First-principles data

We ran r²SCAN on monoclinic ordered Sc0.125Ga0.875N (110) [Cm] (terminated by ScGa over 2 N and, on the other side, terminated by 2 Ga over 2 N and 2 N) and found that its mean surface energy is 2.55 J/m² and its mean tensile surface stress averaged over directions is 0.7 N/m.

We ran r²SCAN on the (11-21) surface of La3WO6(BO3) [P63] (ending in O over O2B and, on the other side, ending in O over 3 O) and found that its mean surface energy is 0.90 J/m² and its mean tensile surface stress averaged over directions is 1.2 N/m.

We ran r²SCAN on orthorhombic Mn3Pd5 (001) [Cmmm] (terminated by Mn2Pd2 over MnPd3 and, on the other side, terminated by MnPd3 over Mn2Pd2) and found that its mean surface energy is 1.69 J/m² and its mean tensile surface stress averaged over directions is 1.5 N/m.

We ran r²SCAN+U on the (10-11) surface of Na2Mn3Cl8 [R-3m] (ending in half a plane of Cl over Mn and, on the other side, ending in half a plane of Cl over Na) and found that its mean surface energy is 0.30 J/m², its filled surface states above valence top is 0.33 eV and its mean tensile surface stress averaged over directions is 0.2 N/m.

When orthorhombic AgInSSe (110) [I212121] (terminated by AgInSe2 over S and, on the other side, terminated by S over AgIn) is calculated with r²SCAN+rVV10, the mean surface energy is 0.51 J/m² and the mean tensile surface stress averaged over directions is 0.5 N/m.

When orthorhombic Al5MgRh6 (011) [Immm] (terminated by Mg over Rh and, on the other side, terminated by Rh over Al, Rh, Al and Rh) is calculated with r²SCAN, the mean surface energy is 2.44 J/m² and the mean tensile surface stress averaged over directions is 2.3 N/m.

When tetragonal La3Si2 (001) [P4/mbm] (terminated by LaSi2 over 2 La and, on the other side, terminated by 2 La over LaSi2) is calculated with r²SCAN, the mean surface energy is 1.01 J/m² and the mean tensile surface stress averaged over directions is 1.5 N/m.

We ran r²SCAN on rhombohedral Ru4Ti3Zn (01-12) [R-3m] (terminated by TiZn over 2 Ru and, on the other side, terminated by 2 Ru over 2 Ti) and found that its mean surface energy is 2.91 J/m² and its mean tensile surface stress averaged over directions is 2.5 N/m.

We ran r²SCAN on tetragonal TiZn3Zr2 (100) [P4/mmm] (terminated by Zr2Ti over 3 Zn and, on the other side, terminated by 3 Zn over Zr2Ti) and found that its mean surface energy is 2.07 J/m² and its mean tensile surface stress averaged over directions is 2.7 N/m.

We ran r²SCAN+rVV10 on rhombohedral Sb8Te9 (0001) [R-3m] (terminated by Sb over Sb and, on the other side, terminated by Te over Sb, Te, Sb, Te, Te, Sb, Te, Sb, Te and Te) and found that its mean surface energy is 0.21 J/m² and its mean tensile surface stress averaged over directions is 0.7 N/m.

We ran r²SCAN on orthorhombic FePt3V2 (001) [Cmmm] (terminated by V2Fe over 3 Pt and, on the other side, terminated by 3 Pt over V2Fe) and found that its mean surface energy is 2.39 J/m² and its mean tensile surface stress averaged over directions is 1.3 N/m.

When monoclinic Bi6O16S2Zn (20-1) [C2] (terminated by Bi over O and, on the other side, terminated by Bi over Bi and O) is calculated with r²SCAN, the mean surface energy is 0.70 J/m², the empty surface states below conduction bottom is 0.23 eV and the mean tensile surface stress averaged over directions is -0.3 N/m.